According to HSE06, as a correction to r2SCAN+rVV10, the (001) facet of In₂AgSbTe₂ (I-4m2, #119) has an ionisation energy by HSE06 of 5.04 eV and an electron affinity by HSE06 at the most stable face of 4.41 eV. At the HSE06, as a correction to r2SCAN+rVV10 level, the (100) facet of In₂GeSe₄ (C2/m, #12) shows an ionisation energy by HSE06 of 4.93 eV and an electron affinity by HSE06 at the most stable face of 4.42 eV. According to HSE06, as a correction to r2SCAN, the (100) facet of AlInO₃ (C2/m, #12) (against: SiC) has an ionisation energy by HSE06 of 7.59 eV and an electron affinity by HSE06 of 3.24 eV. According to HSE06, as a correction to r2SCAN+rVV10, the (102) surface of Ga4SnSb2Se (I-42m) (atoms: as cut, against: Si) has an ionisation energy by HSE06 of 4.85 eV and an electron affinity by HSE06 of 4.19 eV. At the HSE06, as a correction to r2SCAN+rVV10 level, the (510) facet of Ga₄HgAs₄Se (Cm, #8) shows an ionisation energy by HSE06 of 5.37 eV and an electron affinity by HSE06 at the most stable face of 4.16 eV. According to HSE06, as a correction to r2SCAN+rVV10, the (110) facet of AlTlTe₂ (I4/mcm, #140) (remark: about 1.1 eV more on a face of like energy) has an ionisation energy by HSE06 of 4.62 eV and an electron affinity by HSE06 of 3.61 eV. According to HSE06, as a correction to r2SCAN+rVV10, the (001) facet of BeHg₃Te₄ (I-42m, #121) (remark: about 0.5 eV more on a face of like energy) has an ionisation energy by HSE06 of 5.01 eV and an electron affinity by HSE06 at the most stable face of 3.99 eV. At the HSE06, as a correction to r2SCAN+rVV10 level, the (11-20) facet of Ga₄HgSb₄Te (R3m, #160) shows an ionisation energy by HSE06 of 4.76 eV and an electron affinity by HSE06 at the most stable face of 3.97 eV. According to HSE06, as a correction to r2SCAN+rVV10, the (100) facet of Cd₅OS₄ (I-4m2, #119) has an ionisation energy by HSE06 of 6.61 eV and an electron affinity by HSE06 at the most stable face of 4.79 eV. According to HSE06, as a correction to r2SCAN+rVV10, the (110) facet of GaZn₂CuTe₄ (I-42m, #121) has an ionisation energy by HSE06 of 5.36 eV and an electron affinity by HSE06 of 3.59 eV. At the HSE06, as a correction to r2SCAN+rVV10 level, the (101) facet of Al₂Sr₃P₄ (C2/c, #15) shows an ionisation energy by HSE06 of 4.04 eV and an electron affinity by HSE06 at the most stable face of 2.09 eV. At the HSE06, as a correction to r2SCAN+rVV10 level, the (010) facet of In₂ZnGeN₄ (Pc, #7) shows an ionisation energy by HSE06 of 5.83 eV and an electron affinity by HSE06 at the most stable face of 4.04 eV. At the HSE06, as a correction to r2SCAN+rVV10 level, the (101) facet of ScBiO₄ (P2/c, #13) (remark: about 1.5 eV less on a face of like energy) shows an ionisation energy by HSE06 of 8.07 eV and an electron affinity by HSE06 at the most stable face of 5.15 eV. At the HSE06, as a correction to r2SCAN+rVV10 level, the (110) facet of zinc-blende MgTe shows an ionisation energy by HSE06 of 6.34 eV and an electron affinity by HSE06 at the most stable face of 2.84 eV. According to HSE06, as a correction to r2SCAN+rVV10, the (010) facet of TaBa₂N₃ (C2/c, #15) has an ionisation energy by HSE06 of 2.67 eV and an electron affinity by HSE06 of -0.29 eV. According to HSE06, as a correction to r2SCAN+rVV10, the (001) facet of SnO (Cmce, #64) has an ionisation energy by HSE06 of 5.37 eV and an electron affinity by HSE06 at the most stable face of 3.33 eV. In the lab, SnO (P4/nmm) shows an ionisation energy of 4.65 eV (film, p-type, measured in air, photoelectron spectroscopy in air) and an electron affinity of 3.8 eV (printed film about 4 nm thick, UPS). According to HSE06, as a correction to r2SCAN+rVV10, the (110) surface of MgCd3Se4 (P-43m) has an ionisation energy by HSE06 of 6.47 eV and an electron affinity by HSE06 of 4.44 eV. According to HSE06, as a correction to r2SCAN+rVV10, the (01-12) facet of Lu₄Ra₃O₉ (R-3, #148) has an ionisation energy by HSE06 of 4.89 eV and an electron affinity by HSE06 of 0.27 eV. At the HSE06, as a correction to r2SCAN+rVV10 level, the (010) surface of SiSe (Cmc21) shows an ionisation energy by HSE06 of 5.11 eV and an electron affinity by HSE06 at the most stable face of 3.86 eV. At the HSE06, as a correction to r2SCAN level, the (0001) facet of Ti₃La₄O₁₂ (R-3, #148) (atoms: as cut, against: SiC) shows an ionisation energy by HSE06 of 4.61 eV and an electron affinity by HSE06 of -0.03 eV. At the HSE06, as a correction to r2SCAN+rVV10 level, the (001) facet of In₃AgSb₂Te₂ (P-4m2, #115) shows an ionisation energy by HSE06 of 5.07 eV and an electron affinity by HSE06 of 4.45 eV. According to HSE06, as a correction to r2SCAN+rVV10, the (010) facet of ZnNa₂S₂ (Ibam, #72) has an ionisation energy by HSE06 of 5.32 eV and an electron affinity by HSE06 at the most stable face of 1.68 eV. At the HSE06, as a correction to r2SCAN+rVV10 level, the (100) surface of NaZnAs (P4/nmm) (against: CdTe) shows an ionisation energy by HSE06 of 4.09 eV and an electron affinity by HSE06 of 2.78 eV. According to HSE06, as a correction to r2SCAN+rVV10, the (0001) surface of BiInSe3 (R3m) (remark: from the mean of two unlike faces) has an ionisation energy by HSE06 of 5.76 eV and an electron affinity by HSE06 at the most stable face of 4.68 eV.